Simulation summary

formula, space group, system, method, ΔE_sub [eV]
monoclinic ordered Ta0.8Nb0.2N, Cm, "Hf_Ta (site 3 of 4), 1 of 12 replaced", PBEsol, -0.18